Simulation summary

GGA-PBE predicts that a (10-11) slab of Ni4Pd [R-3m] (4.5 Å thick) has a surface formation energy of 1.95 J/m2.